DFT results

We ran DD-PBE0 on HSE06 geometries on a substitutional Mn atom in diamond-cubic germanium (at the measured lattice, charge -1, spin 2, about Cs symmetry, nucleus: Ge with 4 Ge at 2.43 to 2.46 Å, 4.01 Å from the atom with the most spin, mean of 2 alike) (remark: the isotropic part lacks core polarization) and found that its isotropic ⁷³Ge hyperfine constant is -5.01 MHz and its ⁷³Ge axial hyperfine parameter b (defined by A∥ = a + 2b) is -0.15 MHz.
We ran r2SCAN on HSE06 geometries on a Ni-on-Ge substitution in rutile germanium dioxide (charge -2, spin 1, about D2h symmetry, nucleus: Ge with 6 O at 1.81 to 1.96 Å, 3.39 Å from the atom with the most spin, mean of 4 alike) (remark: the isotropic part lacks core polarization) and found that its isotropic ⁷³Ge hyperfine constant is -1.38 MHz and its ⁷³Ge axial hyperfine parameter b (defined by A∥ = a + 2b) is -0.09 MHz.
When an interstitial F atom adjacent to a B-on-Si substitution in zinc-blende SiGe (an ordered alloy, charge -1, spin 1/2, about C3v symmetry, nucleus: Ge with 1 F at 2.20 Å and 3 Si at 2.36 Å, with the most spin) is calculated with HSE06 (remark: this charge is never the stable one; probably depends on the cell's size; the isotropic part lacks core polarization), the isotropic ⁷³Ge hyperfine constant is -55.8 MHz and the ⁷³Ge axial hyperfine parameter b (defined by A∥ = a + 2b) is -15.7 MHz.